First-principles data

With PET-MAD-S 1.6 (machine-learned potential), we obtain for TaTi3Zn2Si2 (Cmme) a frequency of the highest optical mode at Γ in the computed cell of 358.5 cm-1 and an energy per atom referenced to the Fmm2 atomic arrangement of -0.224 meV atom⁻¹.
With PBEsol, we obtain for MnSe (R-3m) (+1% biaxial strain in the (11-20) plane) a frequency of the highest optical mode at Γ in the computed cell of 171.8 cm-1, a largest atomic spin magnetic moment of 4.076 μ_B, an E(ε) − E(0) of 1.563 meV atom⁻¹ and a mean in-plane stress (negative in compression) of 1.335 GPa.
Calculations on cubic perovskite NiTlF3 with PBE yield a frequency of the highest optical mode at Γ in the computed cell of 405.3 cm-1 and a largest atomic spin magnetic moment of 1.623 μ_B.
Calculations on TlFe2 (Cmmm) with PET-OMat-S (machine-learned potential) (remark: not the ground state) yield a frequency of the highest optical mode at Γ in the computed cell of 239.8 cm-1.
With PBE, we obtain for MnS (R-3m) a frequency of the highest optical mode at Γ in the computed cell of 282.9 cm-1.
Calculations on cubic perovskite NiKF3 (Pm-3m) (under biaxial strain of -1.5% in the (001) plane) with SevenNet-l3i5 (machine-learned potential) yield a frequency of the highest optical mode at Γ in the computed cell of 491.0 cm-1, an E(ε) − E(0) of 3.078 meV atom⁻¹ and a mean in-plane stress (negative in compression) of -2.511 GPa.
With LDA, we obtain for ordered Ca0.5Sr0.5O (P4/mmm) a frequency of the highest optical mode at Γ in the computed cell of 400.5 cm-1.
Calculations on PbSbO3 (Fm-3m) with SevenNet-l3i5 (machine-learned potential) yield a frequency of the highest optical mode at Γ in the computed cell of 564.3 cm-1.
Calculations on CoNaO2 (C2/m) (fixed NaFeO2 cell) with MACE-MPA-0 (machine-learned potential) yield a frequency of the highest optical mode at Γ in the computed cell of 365.5 cm-1.
Calculations on B1 InN with MACE-MPA-0 (machine-learned potential) yield a frequency of the highest optical mode at Γ in the computed cell of 436.7 cm-1.
With PET-MAD-S 1.6 (machine-learned potential), we obtain for AuAlTe2 (I4/mcm) a frequency of the highest optical mode at Γ in the computed cell of 354.3 cm-1.
With PET-OMat-S (machine-learned potential), we obtain for Mo2TiCrN4 (P2/m) a frequency of the highest optical mode at Γ in the computed cell of 598.7 cm-1.
With PBEsol, we obtain for ScLiSe2 (Imma) (remark: doubtful: a reported test of magnetic order or of stability may not show what is said of it) a frequency of the highest optical mode at Γ in the computed cell of 256.2 cm-1.
With MACE-MPA-0 (machine-learned potential), we obtain for Pb2Ca (P6_3/mmc) (remark: doubtful) a frequency of the highest optical mode at Γ in the computed cell of 188.5 cm-1.
Calculations on MgMnTe2 (P-4m2) (+2.4% uniaxial strain along [001], other dimensions held) with MACE-MPA-0+D3(BJ) (machine-learned potential) yield a frequency of the highest optical mode at Γ in the computed cell of 248.2 cm-1, an E(ε) − E(0) of 2.650 meV atom⁻¹ and an axial stress under uniaxial loading (tensile positive) of 1.109 GPa.
With PET-OMat-S (machine-learned potential), we obtain for Ru (Fm-3m) a frequency of the highest optical mode at Γ in the computed cell of 131.5 cm-1.
Calculations on CdO (R-3m) (fixed MnO cell) with CHGNet 0.3.0 (machine-learned potential) (remark: doubtful) yield a frequency of the highest optical mode at Γ in the computed cell of 598.9 cm-1.
Calculations on simple cubic Ge with PET-OMat-S (machine-learned potential) yield a frequency of the highest optical mode at Γ in the computed cell of 92.74 cm-1.
Calculations on SeO2 (P4_12_12) with SevenNet-l3i5 (machine-learned potential) yield a frequency of the highest optical mode at Γ in the computed cell of 885.7 cm-1.
Calculations on gray antimony (Sb) with PBEsol yield a frequency of the highest optical mode at Γ in the computed cell of 141.5 cm-1.
Calculations on TiPbO3 (I4/mcm) with PBEsol yield a frequency of the highest optical mode at Γ in the computed cell of 788.9 cm-1.
With PBE, we obtain for TaLiO3 (P4/mbm) a frequency of the highest optical mode at Γ in the computed cell of 875.9 cm-1.
Calculations on GaSb (Pmmn) with MACE-MPA-0 (machine-learned potential) yield a frequency of the highest optical mode at Γ in the computed cell of 121.0 cm-1.
With rVV10, we obtain for ordered PbTe0.5Se0.5 (Pmc2_1) a frequency of the highest optical mode at Γ in the computed cell of 130.0 cm-1.
Calculations on NiO (R-3m) (+5.4% [11-20]/[1-100] shear strain) with PBE yield a frequency of the highest optical mode at Γ in the computed cell of 431.3 cm-1, a largest atomic spin magnetic moment of 1.347 μ_B, an E(ε) − E(0) of 6.376 meV atom⁻¹ and a τ_shear of 4.119 GPa. Experimentally, unstrained NiO (rhombohedral, R-3m) has an ordered moment of 2 μB (for Ni, neutron diffraction).
With PET-OMAD-S (machine-learned potential), we obtain for WSO6 (P4mm) a frequency of the highest optical mode at Γ in the computed cell of 1276 cm-1.
With SevenNet-l3i5 (machine-learned potential), we obtain for Al2BiLaO6 (P4/nbm) a frequency of the highest optical mode at Γ in the computed cell of 730.6 cm-1 and an energy per atom referenced to the I-42m atomic arrangement of -1.603 meV atom⁻¹.
Calculations on Pt6CoSi (P4/mmm) with SevenNet-0 (machine-learned potential) yield a frequency of the highest optical mode at Γ in the computed cell of 225.6 cm-1.
Calculations on FeKBr4 (P4/mmm) with SevenNet-l3i5 (machine-learned potential) yield a frequency of the highest optical mode at Γ in the computed cell of 240.1 cm-1.
With SevenNet-l3i5 (machine-learned potential), we obtain for Zr2TiSi (R-3m) (remark: not the ground state) a frequency of the highest optical mode at Γ in the computed cell of 272.1 cm-1.